Within r2SCAN with a full core hole, an O atom (neighbours Ga at 1.89 Å (which has 4 O), Ga at 1.91 Å (4 O), Zn at 2.08 Å (4 O), Zn at 2.14 Å (4 O); 2.8 Å from the defect) at an O vacancy (charge 0; the missing O was bonded to 2 Ga and 1 Zn; nearest metals Ga at 1.3 Å, Zn at 1.9 Å, Ga at 2.5 Å, Ga at 3.1 Å and Zn at 3.4 Å) in am-InGaZnO4 (broadened by 1 eV, energy scale aligned to the experimental peak of ZnO) (remark: not checked against measurements; a learned potential made the glass) is found to have an O K-edge XAS peak cross-section (1st of 2 peaks) of 1.37 Mb and an O K-edge absorption cross section at the 2nd of 2 peaks of 0.45 Mb.

a homonuclear pair of neutral nitrogen atoms in isolation (collision: head-on, energy: CM frame, electronic state: lowest found) was studied in scalar-relativistic MP2 (remark: not checked against measurements), where its r_min at 1 eV equals 0.827 Å, its r_min at 3 eV equals 0.810 Å, its r_min at 10 eV equals 0.763 Å, its r_min at 30 eV equals 0.680 Å, its r_min at 100 eV equals 0.543 Å and its r_min at 300 eV equals 0.3858 Å.

Within r2SCAN+rVV10, a slab model of the monoclinic Hf0.5Zr0.5O2 (-111) surface (P21/c, free-standing, 5 cation layers) (alternating Hf and Zr planes, 5 H2O adsorbed per 44 Å² cell on each surface) (remark: not checked against measurements; some molecules are loosely bound and turn easily; sensitive to the arrangement of H) is found to have a mean length of the bonds from μ_2-OH to cations on the higher-vacuum-level face of 2.15 Å, an average Bader charge q(OH) at sites with 2 nearest-neighbour cations on the face of higher vacuum level of -0.69 e, a mean Bader charge of H2O bound to no cations (at the face with the higher vacuum level) of -0.01 e, an average bond length of 1-fold cation-coordinated H2O at the termination with the higher vacuum level of 2.35 Å and an atoms-in-molecules (AIM) charge averaged over H2O species bonded to 1 cation on the face with the higher-lying vacuum level of 0.00 e.

A Cl atom (in Cl2HMoO; bonded to Mo; one of 2 alike) of reacted MoO2Cl2 (split into Cl2HMoO (with H from the slab, on Ge) and O (on Si)) on hydrogen-passivated Si0.5Ge0.5(100)-2×1 surface (one H on each dimer atom) (areal coverage of 0.82 per square nanometer) was studied in PBEsol ΔSCF on r2SCAN+rVV10 geometries (remark: not checked against measurements; one random arrangement of the alloy; other products may be lower; less sure, as electrons probably drifted into a level that the hole pulls down), where its Cl 2p3/2 XPS chemical shift referenced to the Cl atom bonded to Mo in the free MoO2Cl2 molecule equals -2.73 eV.

a free-standing (011) slab of polar orthorhombic (Pca21) HfO2 with 8 cation layers (polar c direction, ε∥ = +1.5% (biaxial), both faces bare) was studied in one-shot HSE06 on r2SCAN+rVV10 orbitals and geometries (remark: not checked against measurements; it may have no barrier to the lower form; only metastable; the k-mesh can miss a band edge), where its ionization energy I at the face with positive polarization charge equals 5.46 eV, its IP (P⁻ surface) equals 7.18 eV, its electron affinity of the positive polar surface equals 1.55 eV, its χ (P⁻ surface) equals 3.27 eV and its calculated energy band gap (counting any surface states) equals 3.91 eV.

Within LAK + defect scattering theory, off-center O on the Au site in AuAl2 (purple plague) in Fm-3m (remark: not checked against measurements; spin-orbit coupling would change it) is found to have a residual resistivity increase per at.% of defects, dilute limit of 15.1 μΩ cm per at.%.

Within transition-state theory on HSE06-D3(BJ)//r2SCAN+rVV10, the reaction Al(CH3)3(g) + H* → Al(CH3)2* + CH4(g) (exchange with a surface group; the molecule's C atom bonds to the surface group's H atom, and the rest of the molecule stays on the surface) at a surface P atom on H-capped In0.5Ga0.5P(001)-2×2 (a single H on every dimer, surface cell of 1.28 nm²) (remark: not checked against measurements; one random arrangement of the alloy) is found to have a log10 r (r in s⁻¹ per free site), from the gas phase at 1 Torr and 400 °C of 3.7, a log10 r (r in s⁻¹ per free site), from the gas phase at 1 Torr and 550 °C of 3.2, a log10 r (r in s⁻¹ per free site), from the gas phase at 1 Torr and 700 °C of 2.8, a log₁₀ of the first-order rate constant for reaction from the adsorbed state, in s⁻¹, at 400 °C of 7.0, a log₁₀ of the first-order rate constant for reaction from the adsorbed state, in s⁻¹, at 550 °C of 8.1 and a log₁₀ of the first-order rate constant for reaction from the adsorbed state, in s⁻¹, at 700 °C of 8.9.

CH3 on Al-terminated theta-CuAl2(001) (A = 1.46 nm²) was studied in optB88-vdW//rev-vdW-DF2 (remark: not checked against measurements; at best metastable in rev-vdW-DF2; may be far too high, as forms that rebuild the surface were set aside), where its average E_ads at 10.9 adsorbates/nm², negative for exothermic adsorption equals -1.80 eV.

Within RPBE, a near-interface Si dangling-bond defect (two Ge neighbors, one O neighbor) in HfO2/SiO2/strained Si0.75Ge0.25(001) (lattice-matched in plane to Si) (0.4 Å into the Si0.75Ge0.25 from interface 4, the lower (001) face of Si0.75Ge0.25 against SiO2, total charge 0, reaction: Si-H + HF → Si-F + H2) (remark: one path at one site in one model; not checked against measurements) is found to have a forward reaction barrier of 1.68 eV.

Y on Zr's site in a stack of monoclinic ZrO2(010) between TiN(001) electrodes with 5.5 more O per nm² (2.9 Å from the electrode's outer plane at interface 1, at a site bonded to 7 O, 9.2×10¹³ per cm²) was studied in DFT (PBEsol) (remark: one site in one model; only its sign was checked against measurements), where its ΔΦB,n (> 0 when the effective work function increases) equals 0.11 eV.

decomposition of adsorbed CH2OH to adsorbed CH2 and adsorbed OH on the W(110) surface was studied in r2SCAN+rVV10//rev-vdW-DF2 (remark: not checked against measurements), where its energy change of the surface reaction, each species adsorbed on its own equals -1.85 eV.

Within HSE06-D3(BJ)//r2SCAN+rVV10, the reaction Ru(tmm)(CO)3 → C7H5O3Ru* + H* (by C-H scission, and then H2O leaves to the gas, taking the surface's OH with it; Ru(tmm)(CO)3 = tricarbonyl(trimethylenemethane)ruthenium) on wurtzite-type CoO(0001) surface with a bridging OH coverage of 5.7 nm⁻² (model of the native oxide of Co) (supercell area of 1.40 nm²) (remark: r2SCAN+rVV10 missed its lab check on barriers; a lower path may exist) is found to have an activation energy Ea referenced to the adsorbed state of 0.93 eV and a ΔE‡ relative to the separated reactants of 0.26 eV.

A Ga atom (neighbours O at 1.78, 1.80 and 1.83 Å; nearest metal Ga at 2.77 Å; 1.9 Å from the defect) with the most spin in its sphere at an O vacancy (charge +1; the missing O was bonded to 2 Ga and 1 Zn; nearest metals Ga at 1.9 Å, Ga at 1.9 Å, Zn at 2.6 Å, Ga at 3.1 Å and Ga at 3.3 Å) in amorphous Ga-Zn oxide (Ga:Zn = 5:1) was studied in HSE06 on r2SCAN geometries (remark: a learned potential made the glass; this form is never the stable one in HSE06), where its s-like net spin within the atom's PAW radius equals 0.038 electrons, its α minus β p-electron population in the atom's PAW sphere equals 0.088 electrons and its l = 2 spin population in the atom's PAW augmentation sphere equals 0.019 electrons.

the reaction of [GeF(OH)4]⁻ with HF in water to give [GeF2(OH)3]⁻ and H2O was studied in LC-ωPBE-D3(BJ)/SMD//B3LYP-D4 with no outer waters (remark: not checked against measurements, and ωB97M-V/SMD's mean absolute error on binding constants is 8.1 log units), where its log K at 25 °C equals 10.0.

the gas-phase dissociative ionization e⁻ + SnCl3 → SnCl2 + Cl⁺ + 2 e⁻ was studied in ωB97M-V//ωB97X-D3(BJ) (remark: not checked against measurements), where its reaction threshold energy from thermochemistry at 0 K equals 14.83 eV.

Within RPBE on r2SCAN+rVV10 geometries, a polar Pca2_1 Hf0.5Zr0.5O2(001) slab between two CoSi2(110) electrodes held at the same potential (film: 8 cation layers of ordered alloy, electrodes: fluorite-type CoSi2 strained to film, model: abrupt and single-domain, polarization reference: cubic fluorite) (remark: not checked against measurements) is found to have an out-of-plane electric field Ez inside the film (negative if antiparallel to P) of 0.6 MV/cm.

HfO2:In (Pca2₁, 12.5% cation-site substitution, 3.12% of O sites vacant for charge balance) (fully relaxed, one Hf28In4O62 SQS, lowest unconstrained polarization switching pathway found for 32 f.u.) was studied in HSE06 on r2SCAN+rVV10 geometries (remark: the saddle is unconfirmed), where its calculated energy band gap (at the transition state) equals 5.47 eV.

Within ωB97X-D3(BJ), the transition state of the gas-phase reaction Al(CH3)3 + Si(OH)(CH3)(OSiH3)2 → Al(OSi(CH3)(OSiH3)2)(CH3)2 + CH4 (singlet path; second reactant: a molecular model of a silanol beside a methyl; surface modeled: a low-k organosilicate) is found to have a H-C distance (forming bond) of 1.54 Å and a MBO(H···C) for the bond being formed of 0.35.

The reaction O-H* + MoF6 → O-MoF5* + HF on OH-terminated amorphous Ta2O5 (4.7 OH nm⁻²) (supercell area of 1.27 nm²) was studied in r2SCAN+rVV10 (remark: this method missed its lab check on barriers; a lower path may exist; a proton moves first, over the path's highest saddle; one patch of a glass that a learned potential made; other bonds change too; the slab has a lower form), where its transition-state energy (relative to the separated reactants, after a proton's move) equals -1.53 eV.

ZrO2:Ce (6.25 cat%) in the monoclinic P21/c phase (in-plane lattice fixed to the polar phase's (111) plane at +3% biaxial strain, most stable orientation of this phase, one Zr30Ce2O64 special quasirandom structure) was studied in r2SCAN meta-GGA (remark: not checked against measurements), where its short lattice constant of the pseudocubic cell equals 5.040 Å, its intermediate axis length of the pseudocubic unit cell equals 5.203 Å and its longest cell edge in the pseudocubic setting equals 5.393 Å.

CH3O-covered Al-terminated γ-TiAl(110) (A = 1.37 nm²) was studied in rev-vdW-DF2 (remark: the surface itself rearranges; at best metastable in rev-vdW-DF2; may be far too high, as forms that rebuild the surface were set aside), where its φ (coverage 11.7 nm⁻²) equals 2.47 eV, its φ (coverage 13.1 nm⁻²) equals 2.58 eV and its Bader net charge per adsorbed species (mean) at 13.1/nm² equals -0.88 e.

An O atom (bonded to 4 In; 3.84 Å from the defect) at interstitial H (charge -1; as H on metal; nearest metals In at 1.8 Å, Ga at 2.4 Å, In at 2.6 Å, In at 3.2 Å and Zn at 3.4 Å) in amorphous In-Ga-Zn-O (In:Ga:Zn = 2:1:1) was studied in LAK on r2SCAN geometries (remark: such values missed their lab check; a learned potential made the glass; usually not the lowest form at this charge; includes a lasting rearrangement of the glass; the sign means little, as η is near 1), where its ¹⁷O quadrupolar coupling constant C_Q equals -2.61 MHz.

the gas-phase reaction Sn(NMe2)3 → Sn(NMe2)2 + NMe2 was studied in a collision-limit estimate on ωB97M(2)//PBE0-D3(BJ) (remark: not checked against measurements), where its log10 k∞ (s⁻¹), upper bound, 200 °C equals 10.4, its log10 k∞ (s⁻¹), upper bound, 300 °C equals 11.9 and its log10 k∞ (s⁻¹), upper bound, 400 °C equals 13.0.

(10-11) cleavage of SiO2 (silica) in P3121 (α-quartz, corrugated cleavage surfaces interlocking by 0.76 Å, both O-terminated) was studied in r2SCAN meta-GGA (remark: the electronic state may change as the cut opens; this cut was chosen for its relaxed work, and a flat one may break fewer bonds; the indices depend on the axes' setting, which may be turned 180° about c from the usual one), where its unrelaxed E_sep (opening δ = 1.05 Å) equals 3.941 J/m2, its unrelaxed E_sep (opening δ = 1.4 Å) equals 4.976 J/m2, its unrelaxed E_sep (opening δ = 1.9 Å) equals 5.728 J/m2, its unrelaxed E_sep (opening δ = 2.6 Å) equals 5.985 J/m2, its unrelaxed E_sep (opening δ = 3.6 Å) equals 6.311 J/m2 and its unrelaxed cleavage energy at full separation equals 6.106 J/m2.